Computed values

formula & theory & d(W-C) to the leaving ligand in the reactant [Å] & Σ(Wiberg-Mayer bond orders) to the leaving ligand & relaxed bond stiffness (inverse compliance) of the bond being cleaved [N/m] & q_Bader(LG), reactant (LG = leaving group) [e] & electronic bond dissociation energy without fragment relaxation [kJ mol⁻¹] \\
\hline
gas-phase reaction W(CO)4 → W(CO)3 + CO & PBE0-D3(BJ) & 2.030 & 0.89 & 239 & -0.31 & 226 \\